Computed values

[RPBE] V_O near the interface of orthorhombic Hf0.5Zr0.5O2 with its (100) face on amorphous SiO2, 0.6 Å into the amorphous SiO2 from interface 1, total charge 0, reaction: among the atoms of the O vacancy + H2, a step that breaks Zr-H, Hf-H and Si-H and forms Zr-H, Hf-H and Si-H (remark: one path at one site in one model; not checked against measurements): reaction energy (final less initial state) = 0.00 eV
[RPBE//rev-vdW-DF2] C2H5/Co(0001) adsorption system (remark: the same calculation in rev-vdW-DF2 missed its lab check): formation energy (against CH4(g) and H2(g)) = 1.99 eV
[r2SCAN ΔSCF on r2SCAN+rVV10 geometries] bare monoclinic HfO2(-111), surface Hf atom (bonded to 6 O, and to O of the adsorbate; 1.3 Å below the adsorbate-free surface's top heavy atom) beside the adsorbed product of the step MoO2Cl2 → MoO2Cl* + Cl*, coverage 0.76 per nm² (remark: its lab check passed, but had no case like this; the product may have lower forms; less sure for a transition metal in a compound): core-level Hf 4f7/2 binding-energy shift (relative to the substrate's own line) = 0.23 eV, initial-state part of the Hf 4f7/2 shift (relative to the substrate's own line) = 0.17 eV, final-state (screening) part of the Hf 4f7/2 shift (relative to the substrate's own line) = 0.06 eV
[B2GP-PLYP-D3(BJ)//ωB97X-D3(BJ)] gas-phase dissociative ionization e⁻ + AlMe2(CF3) → AlMe(CF3)⁺ (rearranged) + CH3 + 2 e⁻ (remark: not checked against measurements): thermochemical threshold energy at 0 K = 9.26 eV
[harmonic transition-state theory on rev-vdW-DF2] CH3OH* decomposition to CH2OH* + H* over Ru(0001) in the presence of coadsorbed ethylcyclopentadienyl (EtCp) at 1.9 nm⁻², 1.59 nm² cell (remark: this method missed its lab check on clean surfaces' barriers; any barrier to entering the layer is left out): log10 of the reaction probability per collision from the gas (300 °C, if the layer doesn't block it) = -4.7
[ωB97M-V//ωB97X-D3(BJ)] Cl atom loss from gas-phase CCl2Br⁻ to give CClBr⁻ (remark: not checked against measurements): dissociation energy at 0 K = 3.30 eV
[ωB97M-V//ωB97X-D3(BJ)] YCl2(CO) + Cl channel of gas-phase YCl3(CO) dissociation (remark: not checked against measurements): bond dissociation energy at 0 K = 5.13 eV
[r2SCAN on r2SCAN+rVV10 geometries] pristine NiAl (110) facet, reacted N2O (split into N2 (on Ni) and O (on Al and Ni)), coverage 1.08 per nm² (remark: other products may be lower): work function with the adsorbate = 4.85 eV
[optB88-vdW//rev-vdW-DF2] CHCHCHCH(C)O/Mo(111) adsorption system (remark: the same calculation in rev-vdW-DF2 missed its lab check): formation energy (against CH4(g), H2O(g) and H2(g)) = 3.52 eV
[binary-encounter-Bethe (BEB) theory on Hartree-Fock orbitals with an ωB97M-V threshold] gaseous FeF(CO)4, name: tetracarbonylfluoroiron (remark: not checked against measurements; its ionization threshold is unsure; Hartree-Fock's electronic state may differ from DFT's): electron-impact ionization rate coefficient (Maxwellian electrons, kT = 2 eV) = 1.7e-16 m³/s, electron-impact ionization rate coefficient (Maxwellian electrons, kT = 3 eV) = 1.2e-15 m³/s, electron-impact ionization rate coefficient (Maxwellian electrons, kT = 5 eV) = 8.6e-15 m³/s, electron-impact ionization rate coefficient (Maxwellian electrons, kT = 10 eV) = 5.8e-14 m³/s
[DD-r2SCAN] InGaZnO4 in P2/m, S on O's site, with its cations ordered, in its lowest form at each charge (remark: not checked against measurements): relaxation volume (charge 0) = 14.0 Å³, slope of the formation energy with tensile biaxial strain in the (001) plane (charge 0) = -17 meV/%, slope of the formation energy with tensile strain under uniaxial stress along [100] (charge 0) = -8 meV/%
[r2SCAN with semicore states] amorphous In-Ga-Zn oxide (In:Ga:Zn = 1:3:2), O atom (bonded to 1 In and 2 Ga at 1.86 to 2.19 Å), defect-free, quenched sample 5 (remark: such values missed their lab check; a learned potential made the glass; the sign means little, as η is near 1): quadrupole coupling C_Q of ¹⁷O = 2.50 MHz
[HISS] a Si dangling bond (backed by two Si and one O) near the interface of HfSiO4 on Si(001), 0.6 Å into the Si from interface 2, the lower (001) face of Si against HfSiO4, total charge 0, reaction: Si-H → bare Si + H in a nearby bond (remark: one path at one site in one model; the same calculation in HSE06 missed its lab check): forward barrier = 3.01 eV
[PBEsol (partly with r2SCAN force constants) + T-matrix and Boltzmann transport] wurtzite aluminium nitride in P63mc, no. 186, Pt_Al, neutral, 3 unpaired electrons, averaged over directions (remark: the same calculation in r2SCAN missed its lab check; leaves out scattering by the defect's spin or reorientation): threshold defect concentration (lowering the lattice thermal conductivity at 300 K by 10%) = 2.2e+18 cm⁻³, threshold defect concentration (lowering the lattice thermal conductivity at 300 K by 50%) = 4.9e+19 cm⁻³
[r²SCAN] cubic lithium aluminide (LiAl) in Fd-3m, no. 227, V_Li: relaxation volume (108-site supercell) = -5.4 Å³
[r²SCAN] cubic elemental tantalum (Ta) in Im-3m, no. 229, in tension along [210], other stresses relaxed: volume change (at 15% tensile strain) = 4.7 %, volume change (at 17.5% tensile strain) = 5.3 %, volume change (at 18.8% tensile strain) = 5.5 %, volume change (at 20% tensile strain) = 5.4 %
[r2SCAN+rVV10] atomic S adsorbed on bare Rh(111), coverage 1.01 per nm²: shortest bond from adsorbate S to surface Rh = 2.23 Å
[PBE0-D3(BJ)] the gas-phase reaction SiF3(NHEt) → SiHF3 + HN=CHMe (remark: not checked against measurements): reaction enthalpy at 298 K = 173.7 kJ/mol, reaction entropy at 298 K and 1 bar = 153 J/(mol K)
[harmonic transition-state theory on RPBE//rev-vdW-DF2] amidine formation on Ir(111) via Me-amd(ad) + H2O2(ad) → HMe-amd(ad) + OOH(ad), HMe-amd: N,N'-dimethylacetamidine, Me-amd: N,N'-dimethylacetamidinate: log10 of the forward rate constant in s⁻¹ (200 °C, per site at unit coverages) = 6.6, log10 of the forward rate constant in s⁻¹ (300 °C, per site at unit coverages) = 7.5, log10 of the forward rate constant in s⁻¹ (400 °C, per site at unit coverages) = 8.1
[HSE06 (relaxed in HSE06)] interstitial oxygen in amorphous indium zinc oxide (In:Zn = 2:1), at a site where it rests at charge 0 as a peroxide ion, with O bonded to Zn at 2.02 Å, In at 2.31 Å, and O bonded to In at 2.12 Å, Zn at 2.15 Å, Zn at 2.16 Å, Fermi level at the conduction band minimum, against ½O2 (remark: a learned potential made the glass; not checked against measurements, and a related check on crystals missed; one site in one model): formation energy (charge 0) = 0.83 eV, formation energy (charge -2) = -0.22 eV
[PBE0-D3(BJ)//ωB97X-D3(BJ)] the gas-phase dissociation GaH3(NHMe2) → GaH3 + HNMe2 (remark: not checked against measurements): bond dissociation energy at 0 K = 1.05 eV
[optB88-vdW//r2SCAN+rVV10] bare Cu(111), tetrakis(dimethylamido)hafnium adsorbed on a full inhibitor layer of 1-octanethiol (bound by OctSH → C8H17S* + ½ H2; 6.1 per nm²), less one molecule per cell,, 1.48 nm² cell (remark: not checked against measurements): molecular adsorption energy (negative if bound) = -0.82 eV
[RPBE//r2SCAN+rVV10] N/Ni(100) with 12.5 N atoms nm⁻² adsorbed on the originally clean surface, removal of one surface atom as Ni(g), 0.96 nm² cell (remark: not checked against measurements; a lower structure may exist; a rebuilt layer, which a real surface needn't reach; an upper bound; its electronic state is in doubt; the slab may be too thin): removal energy (at the easiest site found, with any ligands taken from the surface) = 4.84 eV
[PBEsol on rescaled r2SCAN geometries] NbP in I41md, free-standing 0.49 nm diameter [100] nanowire, 4 atoms per repeat, as Nb2P2: density of states at the Fermi level (broadened, with the Fermi level inside its gap) = 0.358 states/(eV atom)